Simulation summary

Compound  Space group  System  Functional  Remark  Result
a-GaZnO (Ga:Zn = 2:1)  -  Ga atom (bonded to 4 O; to 5 O without the defect; 2.46 Å from the defect) at an O vacancy (charge +2; the missing O was bonded to 3 Ga; nearest metals Ga at 1.7 Å, Ga at 1.9 Å, Ga at 2.5 Å, Ga at 3.3 Å and Zn at 3.3 Å)  r2SCAN  not checked against measurements; a learned potential made the glass; includes a lasting rearrangement of the glass; without the cell's charged background, about 0.2 eV higher per unit of positive charge; with the core hole its sign may differ  Ga 1s XPS binding energy shift (initial-state approximation) referenced to the mean of all Ga sites in the defect-free film 0.37 eV; initial-state contribution to the Ga 1s binding energy shift, referenced to the same atom with no defect present 0.56 eV
surface obtained by adding 6.7 Cl atoms per nm² to bare Al(110)  -  recoil ejection of Al from the surface, Al given 8.192 eV along the outward surface normal, 7 Al-Al and 2 Al-Cl bonds to the rest of the surface, Δz = 2.08 Å below the highest atom, 0.90 nm² cell, 0 K, single run  r²SCAN molecular dynamics  -  change in potential energy ΔU at t = 7.15 fs 0.89 eV; change in potential energy ΔU at t = 15.41 fs 3.48 eV; change in potential energy ΔU at t = 28.81 fs 2.72 eV; change in potential energy ΔU at t = 56.86 fs 4.21 eV; change in potential energy ΔU at t = 92.4 fs 6.10 eV; change in potential energy ΔU at t = 119.67 fs 6.21 eV
amorphous SiO2 with 4.1 OH per nm²  -  reaction O-H* + O-SiHMe2* → (O)2SiMe2* + H2 (later ligand exchange; following O-H* + SiH2Me2 → O-SiHMe2* + H2; the grafted Si is bonded to one O of the surface), 1.45 nm² cell  RPBE//r²SCAN+rVV10  not checked against measurements; one patch of a glass that a learned potential made  reaction energy including product desorption -0.54 eV; reaction energy with products still adsorbed -0.53 eV; desorption energy of the gas-phase product -0.01 eV
sapphire (Al2O3)  -  H in an interstitial position adjacent to substitutional Mg on the Al site, spin state with total moment 1 μB for defect charge -1 and 0 μB for defect charge -2, metastable form of the defect at charge -1  r2SCAN  one charge is never the lowest (negative U); the pair isn't bound at some charges; from an extrapolated curve; such barriers missed their lab check, and real ones can be far lower  hole capture barrier E_b (classical, CCD, initial charge state q = -2) 0.70 eV
GaN  -  substitutional S on the N site adjacent to substitutional Ca on the Ga site, charge +1, spin 1/2, about Cs symmetry, nucleus: Ga with 4 N at 1.93 to 1.95 Å, 3.34 Å from the atom with the most spin  r²SCAN on HSE06 geometries  -  ⁶⁹Ga quadrupolar coupling constant C_Q -3.65 MHz; Voronoi spin population of the atom -0.002 electrons
HfZrO4  Pc, no. 7  H in an interstitial position adjacent to substitutional Al on the Zr site, total spin moment of 0 μB in the 0 charge state and 1 μB in the -1 charge state  HSE06  one charge is never the lowest (negative U); such values missed their lab check  Franck–Condon shift d_FC in charge state 0, from the geometry of charge state -1 1.09 eV; Huang–Rhys factor on the q = 0 potential energy surface, starting from the q = -1 structure 26; effective phonon frequency ħΩ for charge state 0 in the 0/-1 configuration coordinate diagram 36 meV; effective phonon frequency ħΩ for charge state -1 in the 0/-1 configuration coordinate diagram 33 meV
SiO2 on 4H-SiC(0001) and (000-1)  -  added C atom (bonded to 1 C at 1.26 Å and 2 Si at 1.89 to 1.92 Å; 6.8 Å into the 4H-SiC from the interface at the Si face (0001) of 4H-SiC) at interstitial C (charge +2; 6.8 Å into the 4H-SiC from the interface at the Si face (0001) of 4H-SiC) in a stack  HSE06  one small model of the interface  IAO partial charge on C in the ground state -0.27 e
orthorhombic ZrSi2  Cmcm, no. 63  substitutional Mo on the Zr site  r2SCAN  not checked against measurements  Mo impurity formation energy, referenced to bulk Mo and bulk Zr 2.34 eV
an α-In2Se3-type monolayer of In2S2Se (S-In-Se-In-S from the bottom)  -  uniform polarization reversal at fixed lattice, starting with the fourfold metal below and sixfold above, s is the path length over all atoms  r²SCAN+rVV10  not checked against measurements  height of the central anion above the average metal height at s = 0.3 Å 0.38 Å; height of the central anion above the average metal height at s = 0.61 Å 0.36 Å; height of the central anion above the average metal height at s = 0.97 Å 0.31 Å; height of the central anion above the average metal height at s = 1.24 Å 0.26 Å; height of the central anion above the average metal height at s = 1.56 Å 0.20 Å; height of the central anion above the average metal height at s = 1.88 Å 0.12 Å
cubic GaSb  F-43m, no. 216  PKA on the Ga sublattice, primary knock-on atom with 4 bonds to Sb, initial velocity along [0.34 0.92 -1], 49° from head-on with a bonded neighbor, aimed 1.1 Å wide of the Ga atom 4.2 Å ahead, 144-atom system at 0 K  r²SCAN molecular dynamics  -  max. PKA displacement (E_PKA = 5.76 eV) 3.31 Å; max. PKA displacement (E_PKA = 6.31 eV) 3.58 Å; max. PKA displacement (E_PKA = 6.91 eV) 5.53 Å
gaseous SeH(OEt)  -  name: ethoxohydridoselenium  binary-encounter-Bethe (BEB) theory on G0W0 levels//ωB97X-D3(BJ)  this method missed its lab check  peak electron-impact TICS 12.2 Å²
4H-SiC  P6_3mc, no. 186  C interstitial adjacent to substitutional Al on the Si site, 4H polytype, charge +3, on the Si site with 4 C at 1.88 to 1.89 Å, atom: Si with 3 C at 1.81 to 1.86 Å, 2.7 Å from the defect  r2SCAN  -  Si Bader charge q (ground state) 2.57 e; Si Bader charge variation ΔQ with respect to the perfect lattice -0.16 e